[r²SCAN+rVV10] OH-functionalized Si(111) surface with one group bonded to each top-layer Si, band of the Si-O stretch of OH bonded to Si (5 modes per cell) at the reacting site before the step O-H* + SiMe3(NMe2) → O-SiMe3* + HNMe2, 1.2 nm² cell (remark: an idealized termination): min. harmonic freq. in the band = 795 cm^-1, max. harmonic freq. in the band = 833 cm^-1
[r²SCAN+rVV10] OH-terminated α-cristobalite SiO2(101) with 4.9 single Si-OH groups per nm², band of the antisymmetric deformation of CH3 bonded to C (4 modes per cell) at the reacting site after the step O-HfCl3* + iPrOH → O-HfCl2(OiPr)* + HCl (earlier: HfCl4 binds at O-H and loses Cl as HCl), 1.6 nm² cell (remark: such values missed their lab check in r2SCAN+rVV10; the product may have lower forms): min. harmonic freq. in the band = 1462 cm^-1, max. harmonic freq. in the band = 1493 cm^-1